Al₃AsP₂ (P3m1) | GFN1-xTB (tight binding) (remark: without LO-TO splitting) | ω_max(Γ): 414 cm⁻¹
Cu₂Nb (P6/mmm) | PBEsol | volume per atom: 13.3 Å^3/atom
BaRh₂Sn (Pmmn) | LDA+SOC | heat of formation: -0.40 eV per atom
B₄BiP₃ (I-42m) | SOGGA11 (remark: doubtful) | static εr: 13.2
C₁₀H₁₀Au₂Cl₂N₂S₂ (P-1) | HSE06+D3 (remark: doubtful) | conduction-band effective mass: 4.01 m0
boron monosulfide (Fmm2), on the lattice of BSe | HSE06+D3 | average nearest-neighbor distance: 1.877 Å | average nearest-neighbor distance at the 3-coordinate S site: 2.025 Å
Ga₃Mg₂Os (R-3m) | r²SCAN | average DOS within approximately ±0.4 eV of the Fermi level: 0.367 states/eV per atom
Ag₃P₁₁ (Cm), -4.5% biaxial strain in the (001) plane | r²SCAN | hole eff. mass (directional harmonic avg.): 0.343 m0 | avg. in-plane stress (+ = tension): -6.327 GPa
tantalum(V) nitride (Cmcm), +0.5% biaxial strain in the (100) plane | HSE06 | calculated direct band gap: 2.451 eV
HfPt₁₀Ti (C2/m) | r²SCAN | average DOS within approximately ±0.4 eV of the Fermi level: 0.743 states/eV per atom
arsenic(III) chloride (R-3), at 6 GPa | HSE06+D3 | volume strain εV: -34.67 %
CaHF (P4/nmm) | WC | median energy of optical excitations: 8.387 eV